When Ge8S3Te5 (Pm) is calculated with r2SCAN0 (remark: doubtful), the calculated width of the largest electronic gap close to EF is 0.700 eV and the calculated gap between the highest occupied and lowest unoccupied levels is 0.700 eV.
When monoclinic CaMg2Hg3O6 (calcium magnesium mercury oxide) (C2/m, #12) is calculated with DFT-PBEsol (remark: doubtful), the electron effective mass m* is 0.51 m_0.
We ran r2SCAN+D4 on Mg2Cd2STe3 (Cm) and found that its direction-averaged hole mass mh (harmonic mean) is 0.382 m_0.
When Sn at the Sb position (site 3 of 3) in orthorhombic Ga7AsSb6 (Imm2, #44) (1 in 12) is calculated with DFT (r2SCAN), the energy of substitution is 0.8 eV.